First-principles data

gas-phase conversion of GeCl$_{4}$ to GeCl$_{3}$SCH$_{3}$ via protonolysis by CH$_{3}$SH with release of HCl by ωB97X-D3(BJ) → Ge–S internuclear separation for the new bond in the first-listed product 2.16 Å, Mayer bond order of the new Ge-S bond in the first product 1.13, charge on Ge in the first product from Hirshfeld population analysis 0.38 e, length of the newly formed H–Cl bond in the second product 1.28 Å, H–Cl Mayer bond order in the second product (new bond) 0.99
HfO$_{2}$, recoil event initiated on the oxygen sublattice, monoclinic baddeleyite, a < b < c, β = 99°, PKA site CN = 3 (Hf), N = 192 atoms, T = 0 K, recoil angle ≈ 3° to [100] and 34° to a bonded neighbor's direction, O atom 2.8 Å ahead at impact parameter 1.1 Å, E$_{PKA}$ = 27.1 eV, one MD run by r²SCAN molecular dynamics → E$_{kin}$ of the PKA at 27.69 fs 7.08 eV, E$_{kin}$ of the PKA at 42.15 fs 1.53 eV, E$_{kin}$ of the PKA at 62.41 fs 0.86 eV, E$_{kin}$ of the PKA at 93.14 fs 0.52 eV, E$_{kin}$ of the PKA at 138.98 fs 0.87 eV, E$_{kin}$ of the PKA at 208.72 fs 0.05 eV
amorphous GaZnO_x (Ga/Zn = 1/1), O atom (bonded to 2 Ga and 1 Zn; 3.71 Å from the defect) at interstitial H (charge -1; as a hydroxyl; nearest metals Zn at 2.2 Å, Zn at 2.3 Å, Ga at 2.4 Å, Ga at 2.5 Å and Zn at 2.6 Å) by HSE06 on r²SCAN geometries (remark: such values missed their lab check; a learned potential made the glass; metals trap two of the electrons; includes a lasting rearrangement of the glass) → ¹⁷O QCC (C_Q) 6.38 MHz
hydroxylated α-quartz SiO$_{2}$(0001) with 9.7 geminal Si–OH per nm², band of the Si-O stretch of OH bonded to Si (2 modes per cell) at the reacting site before the step O-H* + HfCl4 → O-HfCl3* + HCl, A$_{cell}$ = 1.4 nm² by r²SCAN+rVV10 (remark: such values missed their lab check in r2SCAN+rVV10) → harmonic vibrational frequency (intensity-weighted average) 938 cm-1, harmonic wavenumber after deuteration (H → D) 942 cm-1
gaseous GeMe3(dmp), name: (3-dimethylaminopropyl)trimethylgermane by ωB97X-D3(BJ) → shortest distance from the central germanium atom to a ligand carbon atom 1.956 Å, largest Ge–C separation between centre and ligand 1.961 Å, Ge–N separation 3.849 Å, minimum C-Ge-C angle 108 deg, maximum C-Ge-C angle 113 deg, smallest angle subtended at germanium by its carbon and nitrogen neighbours 50 deg
CTa in Fm$\bar{3}$m, Nb interstitial by DFT-r2SCAN (remark: not checked against measurements) → heat of solution of Nb from bulk niobium 11.83 eV
w-InN, vanadium at the In position, q = +2, defect density 1×10²⁰ cm⁻³, RTA at 300 K, without phonon-carrier scattering by HSE06 (partly with r²SCAN force constants) + T-matrix and Boltzmann transport (remark: the same calculation in r2SCAN missed its lab check on dopants that give free carriers; the defect's scattering is probably a little low; the change in the bonds probably reaches beyond the atoms calculated; from a small supercell, whose images affect the defect strongly) → frequency below which phonons carry 50% of the heat 1.5 THz, phonon mean free path at 50% cumulative thermal conductivity 550 nm
GaInO$_{4}$Zn in P2/m, complex of a Zn-on-Ga antisite and a Ga-on-Zn antisite, cation-ordered cell, M = 1 μB at charge +1, M = 0 μB at charge 0, metastable structure in charge state 0 by DFT-HSE06 (remark: from an extrapolated curve; such barriers missed their lab check, and real ones can be far lower) → Marcus barrier for electron capture in charge state +1 1.09 eV, classical hole-capture energy barrier from the crossing of the configuration-coordinate curves, initial charge 0 0.06 eV, Marcus activation energy for hole capture by the defect in charge state 0 0.09 eV
amorphous InGaO_x (In/Ga = 1/5), O atom (neighbours Ga at 1.82 Å (which has 4 O), Ga at 1.96 Å (5 O), In at 2.04 Å (5 O)), no defects, quench #3, broadening = 1 eV, energy calibrated to expt. ZnO peak by r²SCAN with half a core hole (remark: not checked against measurements; a learned potential made the glass) → maximum cross-section σ$_{max}$ of the 1st of 3 O K-edge absorption peaks 0.91 Mb, O K-edge XAS peak cross-section (peak 2 of 3) 0.77 Mb, O K-edge NEXAFS cross section at the 3rd of 3 maxima 1.09 Mb
Pd(111) (clean surface), Si atom (in C6H14NSi; bonded to N, and to 3 Pd of the surface) of reacted SiH3(NiPr2) (split into C6H14NSi (on Pd) and 3 × H (on Pd)), θ = 0.95 nm⁻² by r²SCAN ΔSCF on r²SCAN+rVV10 geometries (remark: not checked against measurements; other products may be lower) → ΔBE(Si 2p3/2) vs. Si bonded to 3 H and N in SiH$_{3}$(NiPr$_{2}$)(g) (adsorbate-free surface work function added) -1.46 eV, initial-state part of the Si 2p3/2 shift (relative to Si bonded to 3 H and N in gaseous SiH3(NiPr2), after adding the adsorbate-free surface's work function) 1.93 eV, final-state (screening) part of the Si 2p3/2 shift (relative to Si bonded to 3 H and N in gaseous SiH3(NiPr2), after adding the adsorbate-free surface's work function) -3.39 eV
aqueous deprotonation reaction [Zn(C$_{2}$H$_{7}$O$_{7}$P$_{2}$)(H$_{2}$O)$_{4}$]⁺ → [Zn(C$_{2}$H$_{6}$O$_{7}$P$_{2}$)(H$_{2}$O)$_{4}$] + H⁺, ligand, in any protonation state: 1-hydroxyethane-1,1-diphosphonate by r²SCAN-D4/SMD//B3LYP-D4 with 12 explicit outer waters (remark: the same calculation in ωB97M-V/SMD missed its lab check; the method's mean absolute error on like measurements is 2.6 log units) → acid dissociation exponent at 25 °C -0.3
zinc-blende SZn in F$\bar{4}$3m, Ag at the Zn position, ground-state configuration in each charge state by DFT-HSE06 (remark: not checked against measurements) → relaxation volume in charge state -1 with the Fermi level at the valence band maximum 7.1 Å³, trace of the relaxation volume tensor for q = -1, E$_{F}$ at the CBM -3.1 Å³, linear strain dependence of the formation energy under in-plane biaxial tension on (001), defect charge -1, Fermi level pinned at the valence band edge -27 meV/%, strain derivative of the defect formation energy under uniaxial tension along [110], charge state -1, Fermi level at the VBM -14 meV/%